DFT results

1. BaTa2Se6 (P-31m, No. 162): HSE12s (remark: without LO-TO splitting) highest optical phonon frequency at Γ 237 cm-1
2. Nb2PtPd3 (Pmm2, No. 25): PBEsol resistivity ρ at 300 K 12.0 uOhm cm
3. ordered In0.8Ga0.2As0.2Sb0.8 (R3m, No. 160): PBEsol DOS within ~0.2 eV of E_F 0.051 states/eV per atom
4. Li2LuBiTe4 (P2/m, No. 10): HSE06 atomic volume 28.6 A^3/atom